Calculated properties

Q: What does r2SCAN+rVV10 with HSE06 band edges give for Br on Te's site in SiAsTe3 [R-3] (in the growth that favours it most) (remark: further charges may be stable)?
A: The formation energy with Fermi level at valence band top (charge +1) is 0.28 eV, the formation energy with Fermi level at valence band top (charge -1) is 1.70 eV and the formation energy with Fermi level at valence band top (charge -3) is 2.38 eV.